Computed values

r2SCAN-D4/SMD//B3LYP-D4 run on aqueous cleavage of the Si-N bond of SiCl(OH)2-NHSiH3 (a cluster model of nitride with leftover Cl) by HO2⁻ (keeping its O-O bond), explicit solvation by 3 further H2O, 1 mol dm⁻³ etchant, by an associative mechanism (remark: this method missed its lab check; ωB97M-V's Si-N barriers are far below those from measured etch rates) finished: Gibbs free energy barrier at 25 °C (largest rise from the reactants or any preceding minimum) = 46.6 kJ/mol, decadic logarithm of the Eyring–Polanyi rate per bond in s⁻¹ at 25 °C with etchant at 1 mol dm⁻³ = 4.6
PW6B95-D3(BJ)//ωB97X-D3(BJ) run on the product complex of the gas-phase ligand exchange RuCl2(CO)3 + Al(CH3)3 → Ru(CH3)Cl(CO)3 + Al(CH3)2Cl, singlet (remark: not checked against measurements) finished: enthalpy relative to the separated reactants at 298 K = -246.2 kJ/mol
transition-state theory on r2SCAN+rVV10 run on Ag adatom on Ag(110) (remark: this method missed its lab check on barriers) finished: k_hop per path along the easiest direction (T = 25 °C) = 1.8e+07 s⁻¹, k_hop per path along the easiest direction (T = 100 °C) = 1.8e+08 s⁻¹, k_hop per path along the easiest direction (T = 250 °C) = 2.5e+09 s⁻¹, k_hop per path along the easiest direction (T = 400 °C) = 1.1e+10 s⁻¹
optB88-vdW//rev-vdW-DF2 run on SiH3Cl* → SiH3* + Cl* step on PtSi(011) with Si termination, axes b < a < c, and 17.7 Pt per nm² preadsorbed, simulation cell of 1.58 nm² in the surface plane (remark: the same calculation in rev-vdW-DF2 missed its lab check on clean surfaces' barriers; an adsorbed state may be short-lived; it may split as it lands; the path may rise further; only an estimate, as no saddle converged; further bonds break past the saddle; the top lies below the separated reactants or products) finished: activation barrier relative to the adsorbed reactant = -0.01 eV
PBEsol on HSE06 geometries run on w-aluminum nitride, Ge_Al–Ca_Al complex, charge +1, spin 1/2, about C1 symmetry, nucleus: N with 4 Al at 1.86 to 1.91 Å, 2.79 Å from the atom with the most spin finished: ¹⁴N Fermi contact hyperfine constant = 1.88 MHz, axial part b of the ¹⁴N hyperfine interaction (A∥ = a_iso + 2b) = 3.60 MHz, ¹⁴N quadrupole coupling constant e²qQ/h = 0.13 MHz, Voronoi atomic spin population ρ = 0.067 electrons
r²SCAN run on Nb at the coincidence interface of Mo(110) with Ti(0001), most stable site, one solute atom per 1.05 nm², matched at 15:14 surface cells, rotated by 0.4°, Ti strained by 1.4% and -0.6% (remark: an idealized interface, with no sites tried inside the Ti; the partner has distorted) finished: d_min(Nb-Ti) at the Nb solute = 2.62 angstrom, d_min(Nb-Mo) at the Nb solute = 2.75 angstrom, on-site moment of the Nb solute by Hirshfeld population analysis = 0.00 Bohr magnetons, Voronoi volume V_V of solute Nb = 16.4 Å3
ωB97M-V//ωB97X-D3(BJ) run on the gas-phase dissociative electron attachment e⁻ + CoEt(CO)4 → Co(CO)4 + C2H5⁻ (remark: not checked against measurements; the double hybrid and the other functionals disagree) finished: reaction threshold energy from thermochemistry at 0 K = 1.71 eV
BEEF-vdW on rescaled rev-vdW-DF2 geometries run on In in place of one Mo atom 2.5 Å below the Mo(111) surface (remark: the same calculation in rev-vdW-DF2 missed its lab check on pure metals) finished: ΔE_sub (In from InH3(g) − 3/2 H2(g), Mo to Mo(s)) = -0.37 eV, E_seg (vs. equivalent site 5.2 Å deep, negative when this site is preferred) = 0.13 eV
rev-vdW-DF2//r2SCAN+rVV10 run on rearranged bare C54-TiSi2(001) carrying 30.6 adsorbed F per nm², removal of one surface atom as TiF3(g), lateral cell area of 1.57 nm² (remark: not checked against measurements; a rebuilt layer, which a real surface needn't reach; an upper bound; r2SCAN+rVV10's magnetism here may be an artefact) finished: E_rem, lowest value among the sites found, any ligands sourced from the surface = 1.79 eV
transition-state theory on PBEsol with r2SCAN+rVV10's prefactor run on single W adatom at a type-A step edge (square microfacet) of Re(0001) (remark: the same calculation in r2SCAN+rVV10 missed its lab check on barriers; the prefactor is assumed, and may be tenfold off) finished: per-path rate constant for interlayer exchange down the step at 25 °C = 7.6 s⁻¹, per-path rate constant for interlayer exchange down the step at 100 °C = 1600 s⁻¹, per-path rate constant for interlayer exchange down the step at 250 °C = 680000 s⁻¹, per-path rate constant for interlayer exchange down the step at 400 °C = 2e+07 s⁻¹
r2SCAN+rVV10//rev-vdW-DF2 run on surface reaction Si3H8* → SiH3SiH2* + SiH3* on the (011) face of MnP-type RhSi (lattice axes ordered b < a < c) with Si termination and 12.6 preadsorbed Si per nm², simulation cell of 1.58 nm² in the surface plane (remark: not checked against measurements; the search may have missed a lower arrangement of the layer) finished: energy change of the surface reaction, each species adsorbed on its own = -1.20 eV
r2SCAN-D4/SMD//B3LYP-D4 run on the aqueous oxidation of the Si-Ge bond of Si(OH)3-GeH3 (a cluster model of SiGe) by H2O2 with HF, 3 further explicit waters, etchant at 1 mol/L, its parts already together, multistep oxidation (remark: this method missed its lab check) finished: G(reactant complex) − G(separated reactants) at 25 °C = 5.7 kJ/mol, Gibbs free energy change for forming the intermediate adduct from the separated reactants at 25 °C = 50.5 kJ/mol, Gibbs free energy of TS2 relative to the free reactants at 25 °C (Ge–O forms, Si–Ge breaks, O–O breaks and 3 H transfers) = 48.7 kJ/mol, Gibbs free energy change from the separated reactants to the product complex at 25 °C = -475.5 kJ/mol
HISS run on Si_3≡Si• centre near the interface of SiO2 on Si0.75Ge0.25(001) strained to Si, 0.8 Å into the Si0.75Ge0.25 from interface 2, total charge 0, reaction: Si• + HF → Si-F + H (remark: one path at one site in one model; not checked against measurements) finished: reaction energy for infinitely separated reactants and products = 0.34 eV
HSE06 run on zircon (ZrSiO4), Y_Zr–N_O complex, most favourable atomic arrangement for each defect charge (remark: the supercell may bias an open shell's anisotropy; not checked against measurements) finished: slope of the defect formation energy versus biaxial strain in the (001) plane (tensile positive) for charge state 0 = -199 meV/%, rate of change of the formation energy with uniaxial-stress tensile strain along [100], q = 0, lowest value over orientations = -130 meV/%, highest slope of formation energy vs. tensile strain among defect orientations, uniaxial stress along [100], charge 0 = -60 meV/%
r2SCAN+rVV10 run on clean GaP(110), etch step *GaCl + Cl2(g) → *GaCl-Cl + Cl (on 1 P), where Cl is shared with Ga (Cl2 splitting its Cl-Cl bond; once the site has reacted with 1 Cl2), periodic slab with a lateral area of 1.25 nm² (remark: not checked against measurements; a barrierless path may exist; a higher saddle may lie on the way; a lower path may exist; the molecule first splits at other atoms; the saddle covers only a later part of the step) finished: forward barrier from the starting geometry of the path = 0.96 eV, barrier height relative to the separated reactants = -2.04 eV
HSE06 run on 4H-silicon carbide, V_Si–S_C complex, 4H polytype, charge +1, spin 3/2, on the hexagonal site of Si and the quasi-cubic site of C, about Cs symmetry, nucleus: C with 3 Si at 1.84 to 1.85 Å, with the most spin, mean of 3 alike (remark: a state with opposed spins is lower; the ground state is unsure) finished: carbon-13 contact hyperfine coupling = 34.6 MHz, axial component b of the carbon-13 hyperfine tensor (A∥ = a + 2b) = 21.2 MHz, Voronoi atomic spin population ρ = 0.745 electrons, N_s↑ − N_s↓ in the atom's PAW sphere = 0.027 electrons, spin-up minus spin-down p occupation in the atom's PAW sphere = 0.362 electrons
HSE06 run on corundum (aluminum oxide), Ta_i defect, charge +1, spin 1, about S6 symmetry, nucleus: Al with 6 O at 1.83 to 1.98 Å, 3.69 Å from the atom with the most spin, mean of 6 alike (remark: the sign means little, as η is near 1) finished: quadrupole coupling constant C_Q(²⁷Al) = 3.21 MHz, asymmetry parameter of the electric-field-gradient (EFG) tensor = 0.96
r2SCAN+rVV10//rev-vdW-DF2 run on scission of SiH3N(CH3)2* into N(CH3)2* and SiH3* on Si-terminated MoSi2 (112) in its tetragonal form, precovered with 6.5 Br atoms per nm², simulation cell of 1.24 nm² in the surface plane (remark: the same calculation in rev-vdW-DF2 missed its lab check on clean surfaces' barriers; the surface itself rearranges; the layer rearranges into a higher form than its reference, and a lower one may exist; the layer has a lower arrangement that the search missed; the barrier may be too high, as the path starts above the reactants' lowest state) finished: activation barrier relative to the adsorbed reactant = 2.06 eV
r2SCAN+rVV10//rev-vdW-DF2 run on reaction Rh(CH2CHCH2)3* + O* → Rh(CH2CHCH2)2* + CH2CH(CH2)O* on Rh(211) precovered with 7.9 O per nm², simulation cell of 1.78 nm² in the surface plane (remark: the same calculation in rev-vdW-DF2 missed its lab check on clean surfaces' barriers; the layer rearranges into a higher form than its reference, and a lower one may exist; the barrier may be far too high, as the path may not begin at the reactant's lowest pose; the surface itself rearranges; only an estimate, as no saddle converged; the slab's lower magnetic state isn't used) finished: reaction barrier referenced to the separately adsorbed reactants = 2.44 eV
PBEsol ΔSCF on r2SCAN+rVV10 geometries run on pristine Cu(111), Cl atom (in AlCl2; bonded to Al, and to Cu of the surface) of the adsorbed product of the step AlCl3 → AlCl2* + Cl*, 1.14 nm⁻² coverage (remark: its lab check passed, but had no case like this; the product may have lower forms) finished: BE(Cl 2p3/2) relative to the Fermi edge with single-line experimental calibration = 198.52 eV
r2SCAN ΔSCF on r2SCAN+rVV10 geometries run on clean Ge(100)-p(2×2) with buckled dimers, surface Ge atom (bonded to 3 Ge, and to Al of the adsorbate; 0.2 Å below the adsorbate-free surface's top heavy atom) beside intact adsorbed AlMe2(OiPr), 0.78 nm⁻² coverage (remark: its lab check passed, but had no case like this; a 3p hole stands in for the 3d one) finished: binding energy E_b of the germanium 3d5/2 level with respect to the vacuum level of the surface without adsorbates (calibrated to one measured line) = 33.37 eV, Ge 3d5/2 binding energy shift relative to the substrate peak = -0.43 eV, initial-state contribution to the Ge 3d5/2 core-level shift relative to the substrate peak = -0.48 eV, final-state (screening) contribution to the Ge 3d5/2 binding energy shift from the substrate line = 0.05 eV
r2SCAN with HSE06 band edges run on magnesium zinc selenide MgZn3Se4 (P-43m), Cr_Zn defect, chemically ordered alloy (remark: this method missed its lab check) finished: lower end of the stable charge-state range = -1 e
LAK on r2SCAN geometries run on amorphous InZnO_x (In/Zn = 1/5), Zn atom (bonded to 4 O; 2.59 Å from the defect) at interstitial H (charge -1; as a hydroxyl; nearest metals Zn at 2.4 Å, Zn at 2.4 Å, Zn at 2.6 Å, Zn at 2.8 Å and In at 2.9 Å) (remark: such values missed their lab check; a learned potential made the glass; it may ionize in a larger cell; metals trap two of the electrons, and in HSE06 such forms are almost never as stable as charge +1) finished: ⁶⁷Zn quadrupole coupling constant (C_Q) = 25.2 MHz
optB88-vdW//rev-vdW-DF2 run on the reaction CH3CH(CH3)OH* → CH3C(CH3)OH* + H* on Ir(111) precovered with 2.9 PF3 per nm², 1.03 nm² cell (remark: the same calculation in rev-vdW-DF2 missed its lab check on clean surfaces' barriers; any barrier to entering the layer is left out) finished: energy of the activated complex relative to the reactant in the gas phase = -0.29 eV